With r2SCAN+rVV10, we obtain for the Y<sub>4</sub>BiS<sub>2</sub> (130) surface [Cmcm, orthorhombic] a surface formation energy of 0.93 J/m2.
With r²SCAN, we obtain for the Ni<sub>6</sub>RhZn<sub>3</sub>Ga<sub>2</sub> (201) surface [P1, triclinic] (no spin) a surface formation energy of 1.68 J/m2.
Calculations on the CsMoTcO<sub>7</sub> (130) surface [Cmc2<sub>1</sub>, orthorhombic] with r2SCAN+U+rVV10 yield a surface formation energy of 0.38 J/m2.
Calculations on a (3-1-21)-oriented surface of bismuth aluminum telluride (BiAl3Te6) [P-31c] with r²SCAN yield a surface formation energy of 0.24 J/m2.
With PBEsol, we obtain for the Ti<sub>2</sub>GaAl<sub>4</sub>Ge (110) surface [Cmmm, orthorhombic] a surface formation energy of 1.51 J/m2.
Calculations on the 2H-tantalum diselenide (0001) surface [P6<sub>3</sub>/mmc, hexagonal] with r2SCAN+D4 yield a surface formation energy of 0.15 J/m2.
With PBEsol, we obtain for the W<sub>2</sub>Co<sub>3</sub>Ge (10-10) surface [P6<sub>3</sub>/mmc, hexagonal] (no spin) a surface formation energy of 2.83 J/m2.
Calculations on the CuSbTe (11-23) surface [P-3m1, trigonal] with r²SCAN yield a surface formation energy of 0.31 J/m2.
With r2SCAN+rVV10, we obtain for the KAlSi<sub>3</sub>CS<sub>6</sub> (11-20) surface [R3m, rhombohedral] a surface formation energy of 0.71 J/m2.
With r2SCAN+D4, we obtain for the (0001) surface of LiBiSeI2 [P3m1] a surface formation energy of 0.15 J/m2.
Calculations on the Hf<sub>10</sub>C<sub>6</sub>As<sub>5</sub> (001) surface [P2/m, monoclinic] with r²SCAN yield a surface formation energy of 1.28 J/m2.
With r2SCAN+U, we obtain for the AlWO<sub>4</sub> (102) surface [P2<sub>1</sub>/c, monoclinic] a surface formation energy of 1.33 J/m2.
Calculations on the hcp zirconium (20-23) surface with r²SCAN yield a surface formation energy of 1.80 J/m2. In experiments on Zr (α (hcp), P63/mmc), the mean surface energy is 1.9 J/m².
Calculations on the (01-12) surface of Ir3Be2Al [P-3m1] with r²SCAN yield a surface formation energy of 2.64 J/m2.
Calculations on the (01-13) surface of CaZr2N3 [P-3m1] with r²SCAN yield a surface formation energy of 1.53 J/m2.
Calculations on the Li<sub>16</sub>Ca<sub>8</sub>Si<sub>7</sub>O<sub>28</sub>(O<sub>2</sub>)<sub>2</sub> (001) surface [I-42m, tetragonal] with r²SCAN yield a surface formation energy of 0.92 J/m2.
Calculations on the Sm<sub>3</sub>Ru<sub>4</sub>Ge<sub>13</sub> (210) surface [Pm-3n, cubic] with r²SCAN yield a surface formation energy of 1.14 J/m2.
Calculations on the scheelite-type yttrium orthovanadate (114) surface with r2SCAN+U yield a surface formation energy of 1.00 J/m2.
Calculations on the (111) surface of NbCuAlSi [Pmmm] with r²SCAN yield a surface formation energy of 1.19 J/m2.
With r²SCAN, we obtain for the CaCdBe(SO<sub>4</sub>)F<sub>4</sub> (210) surface [Pmma, orthorhombic] a surface formation energy of 0.55 J/m2.
With r²SCAN, we obtain for the (210) surface of Li2S [P42/mnm] a surface formation energy of 0.40 J/m2.
With r²SCAN, we obtain for the Mg<sub>2</sub>Ta<sub>2</sub>Mo<sub>3</sub>Si<sub>2</sub>N<sub>10</sub> (001) surface [C2/m, monoclinic] a surface formation energy of 0.06 J/m2.
With r²SCAN, we obtain for the (010) surface of Ba16TiOsW6O40 [Cm] a surface formation energy of 1.28 J/m2.
With r²SCAN, we obtain for the Ag<sub>8</sub>PbMg<sub>16</sub>HgGa<sub>6</sub>S<sub>32</sub> (101) surface [P-42m, tetragonal] (remark: may be polar) a surface formation energy of 0.59 J/m2.
With r²SCAN, we obtain for the Ba<sub>7</sub>Sr<sub>6</sub>Hg(O<sub>2</sub>)<sub>14</sub> (021) surface [P-1, triclinic] (remark: may be polar) a surface formation energy of 0.46 J/m2.
Calculations on the La<sub>4</sub>CrHfRu<sub>2</sub>O<sub>12</sub> (001) surface [P2<sub>1</sub>/c, monoclinic] with r²SCAN (remark: may be polar) yield a surface formation energy of 1.69 J/m2.
Calculations on the CaCuP (10-13) surface [P6<sub>3</sub>/mmc, hexagonal] with r²SCAN yield a surface formation energy of 1.10 J/m2.
With r²SCAN, we obtain for the Ca<sub>2</sub>Si<sub>3</sub>O<sub>8</sub> (102) surface [P2<sub>1</sub>/c, monoclinic] a surface formation energy of 0.80 J/m2.
Calculations on the Ca<sub>2</sub>NiTeO<sub>6</sub> (011) surface [P2<sub>1</sub>/c, monoclinic] with r²SCAN yield a surface formation energy of 1.23 J/m2.
With r²SCAN, we obtain for the Nb<sub>5</sub>As<sub>6</sub> (0001) surface [P6<sub>3</sub>/mmc, hexagonal] a surface formation energy of 0.41 J/m2.
Calculations on the Ba<sub>2</sub>PdH<sub>4</sub> (111) surface [P2<sub>1</sub>/m, monoclinic] with r2SCAN+rVV10 yield a surface formation energy of 0.60 J/m2.
With r2SCAN+rVV10, we obtain for the LiTi<sub>5</sub>O<sub>4</sub> (0001) surface [P6<sub>3</sub>/mmc, hexagonal] a surface formation energy of 1.29 J/m2.